Compound, Space group, Theory, Result
Mg2Pd3Cu, "P-3m1, trigonal", DFT (r2SCAN), average net Bader charge per Mg atom 1.59 e; average net Bader charge per Pd atom -1.07 e; average net Bader charge per Cu atom 0.03 e
CaLa2Cu, "P4mm, tetragonal", DFT (r2SCAN), average net Bader charge per Ca atom 1.18 e; average net Bader charge per La atom 0.16 e; average net Bader charge per Cu atom -1.50 e
LaIrAl4Si2, "P4/mmm, tetragonal", DFT (r2SCAN), average net Bader charge per La atom 1.44 e; average net Bader charge per Ir atom -5.03 e; average net Bader charge per Al atom 1.86 e; average net Bader charge per Si atom -1.92 e
VRh3Al2, "P4/mmm, tetragonal", DFT (r2SCAN), average net Bader charge per V atom 1.14 e; average net Bader charge per Rh atom -1.78 e; average net Bader charge per Al atom 2.09 e
Y2Au3Al4Si, "P-4m2, tetragonal", DFT (r2SCAN), average net Bader charge per Y atom 1.74 e; average net Bader charge per Au atom -2.95 e; average net Bader charge per Al atom 1.70 e; average net Bader charge per Si atom -1.42 e
C14H13N3O, "P21, monoclinic", r2SCAN+rVV10, average net Bader charge per C atom 0.15 e; average net Bader charge per H atom 0.06 e; average net Bader charge per O atom -1.16 e; average net Bader charge per N atom -0.56 e
NaEuPd4, "F-43m, cubic", DFT (r2SCAN), average net Bader charge per Na atom 0.80 e; average net Bader charge per Eu atom 1.38 e; average net Bader charge per Pd atom -0.55 e
Ba2EuV2O8, "R-3m, rhombohedral", DFT (r2SCAN), average net Bader charge per Ba atom 1.62 e; average net Bader charge per Eu atom 1.74 e; average net Bader charge per V atom 2.22 e; average net Bader charge per O atom -1.18 e
Ta4Rh5In, "P4/mmm, tetragonal", DFT (r2SCAN), average net Bader charge per Ta atom 1.14 e; average net Bader charge per Rh atom -1.01 e; average net Bader charge per In atom 0.53 e
ScRh6Sn4, "P-6m2, hexagonal", DFT (r2SCAN), average net Bader charge per Sc atom 1.65 e; average net Bader charge per Rh atom -0.63 e; average net Bader charge per Sn atom 0.53 e
Sr4P, "Pm-3m, cubic", r2SCAN+rVV10, average net Bader charge per Sr atom 0.55 e; average net Bader charge per P atom -2.20 e
Sr2NiIr3Sb4, "P-4m2, tetragonal", DFT (r2SCAN), average net Bader charge per Sr atom 1.42 e; average net Bader charge per Ni atom -0.16 e; average net Bader charge per Ir atom -1.19 e; average net Bader charge per Sb atom 0.22 e